DFT results

the reaction Al(CH3)3* → Al(CH3)2* + CH3* on Ru(0001) precovered with 13.8 Al per nm², 1.02 nm² cell by harmonic transition-state theory on rev-vdW-DF2 (remark: this method missed its lab check on clean surfaces' barriers; the surface itself rearranges; may be too fast, as any rise to the separated fragments isn't counted) -> log10 of the reaction probability per collision from the gas (300 °C) -0.6
free-standing α-Al2O3(11-20) slab (corundum, R-3c) with 8 cation layers, indexed on a 4.8 × 4.8 × 13.0 Å cell, bare by PBEsol on r2SCAN+rVV10 geometries (remark: not checked against measurements) -> surface energy (mean of both faces) 2.15 J/m2, energy relative to the bulk α (corundum, R-3c) phase 298.9 meV per cation, magnitude of the difference between its faces' vacuum levels 0.00 eV
carbon–nickel neutral-atom pair in isolation, lowest electronic state found, classical scattering by the repulsive part of the potential, Ni striking C at rest, by laboratory energy by scalar-relativistic r2SCAN (remark: not checked against measurements) -> nuclear stopping cross section (at 589 eV) 294 eV Å², nuclear stopping cross section (at 1766 eV) 526 eV Å², nuclear stopping cross section (at 5887 eV) 841 eV Å², nuclear stopping cross section (at 17660 eV) 1040 eV Å²
SiCl4 on unpassivated, bare Ta(110), coverage 0.81 per nm², intact by r2SCAN+rVV10 (remark: at best metastable, as a reacted form is lower in r2SCAN+rVV10) -> net Bader charge on the adsorbate -0.19 e, work function change on adsorption -0.95 eV
cubic diamond (carbon), B–B defect pair (BC–BC), in its lowest form at each charge by DFT-HSE06 -> lowest principal value of the elastic dipole (positive if it expands the crystal) (charge 0) 7.5 eV, middle principal value of the elastic dipole (positive if it expands the crystal) (charge 0) 15.3 eV, highest principal value of the elastic dipole (positive if it expands the crystal) (charge 0) 15.3 eV
the reaction Al(CH3)3* → Al(CH3)2* + CH3* on Al-terminated θ-CuAl2(001) precovered with 15.7 Al per nm², 1.46 nm² cell by rev-vdW-DF2 (remark: this method missed its lab check on clean surfaces' barriers; the surface itself rearranges) -> reverse activation barrier from the separately adsorbed products 0.35 eV, energy of the transition state relative to the gas-phase reactant -0.90 eV, energy of the transition state less that on the clean surface, both relative to the gas -0.08 eV
a 5-atom Ru cluster on monolayer 1T-PtSe2, unreacted with the surface by rev-vdW-DF2 (remark: the same calculation in r2SCAN+rVV10 missed its lab check; rests on an intact structure that is metastable against reacting with the surface; the flat form isn't level) -> energy of the heaped or upright form less the flat-lying form -0.67 eV
two-dimensional WSe2 monolayer, recoil ejection of Se from the surface, kick along the outward normal to the Se atom, which has 3 Se-W bonds to the surface and is outermost, 1.51 nm² cell at 0 K by r2SCAN molecular dynamics (remark: not checked against measurements; from the kinematics of one elastic head-on hit from behind, so not a sputtering threshold) -> minimum He ion energy to give the threshold recoil 33.1 eV, minimum Ne ion energy to give the threshold recoil 9.37 eV, minimum Ar ion energy to give the threshold recoil 6.81 eV, minimum Kr ion energy to give the threshold recoil 6.08 eV, minimum Xe ion energy to give the threshold recoil 6.47 eV, minimum electron energy to give the threshold recoil 185 keV
EI fragmentation W(CO)5(OH2) + e⁻ → [CO]⁺ + W(CO)4(OH2) + 2e⁻ (gas phase) by PBE0-D3(BJ)//ωB97X-D3(BJ) (remark: not checked against measurements) -> thermochemical threshold energy at 0 K 15.76 eV
H loss from SiH2N(C(CH3)(NCH(CH3)2))(CH(CH3)2)* to give SiHN(C(CH3)(NCH(CH3)2))(CH(CH3)2)* and H* on Ni-terminated δ-Ni2Si(100) (cell with b < a < c) by optB88-vdW//rev-vdW-DF2 (remark: not checked against measurements) -> reaction energy (each species adsorbed separately) 0.17 eV
the gas-phase reaction RuCpEt(CO)2 + NH3 → RuCp(NH2)(CO)2 + C2H6 by transition-state theory on r2SCAN-D4//PBE0-D3(BJ) (remark: not checked against measurements; the barrier from the reactants' complex may be much higher) -> log10 of the rate per molecule in s⁻¹ under 100 Pa of the co-reactant (200 °C) -20.8, log10 of the rate per molecule in s⁻¹ under 100 Pa of the co-reactant (300 °C) -16.7, log10 of the rate per molecule in s⁻¹ under 100 Pa of the co-reactant (400 °C) -13.8
β-Si3N4(0001) (OH: 6.0 nm⁻², NH: 6.0 nm⁻²), etch step (*N)2(*NH)SiF + HF(g) → (*N)(*NH)SiF2 + *NH (HF breaking the Si-N back bond (to *N)), 1.50 nm² cell by r2SCAN+rVV10 (remark: not checked against measurements; the surface is metastable, as it has a lower form) -> adsorption energy before reaction (negative if bound) -0.55 eV, reaction energy (from the separated reactants to the product) 0.08 eV, reaction energy (from the separated reactants to the product, at the best site found) -0.28 eV
gaseous TiCl4(NH3), name: amminetetrachlorotitanium by ωB97M-V//ωB97X-D3(BJ) -> Cl 3p share of the orbital emptied by vertical ionization 98 %, root-mean-square radius of the orbital emptied by vertical ionization 2.1 Å
AlN(0001) surface terminated by NH2 on three quarters of the top Al and by NH3 on the remaining quarter, reaction N-H* + Ru(PhEt)(Et-chd) → N-Ru(PhEt)(Et-chd·H)* (Ru(PhEt)(Et-chd) = (1-ethyl-1,4-cyclohexadiene)(ethylbenzene)ruthenium), 1.00 nm² cell by optB88-vdW//r2SCAN+rVV10 (remark: not checked against measurements; includes a surface proton's move; the polar slab has an unscreened field) -> reaction energy (from the separated reactants to the adsorbed products) 1.35 eV
Chevrel-phase YMo6S8 (R-3), r2SCAN structure by r2SCAN + SOC + Boltzmann transport with a constant mean free path (remark: the same calculation in r2SCAN missed its lab check; so anisotropic that a polycrystal's value can lie far from the mean) -> ordinary weak-field Hall coefficient at 295 K (negative if electron-like) (field along a) 11.3 ×10⁻¹⁰ m³/C, ordinary weak-field Hall coefficient at 295 K (negative if electron-like) (field along c) 28.0 ×10⁻¹⁰ m³/C, ordinary weak-field Hall coefficient at 295 K (negative if electron-like) (averaged over directions) 16.9 ×10⁻¹⁰ m³/C
pristine Si(001)(2×1), band of the scissor of SbH2 bonded to Si (one mode per cell) at the reacting site after the step SbH3(g) → SbH2* + H* (at the two atoms of one dimer (bare Si and bare Si)), 2.4 nm² cell by DFT-PBEsol (remark: the product may have lower forms) -> harmonic wavenumber 772 cm-1